DFT results

orthorhombic Sc2MgPt2 in Immm by r²SCAN -> energy of formation -1.1 eV/atom
rhombohedral Tl2GeTeO6 in R3 by r²SCAN+rVV10 -> energy of formation -1.3 eV/atom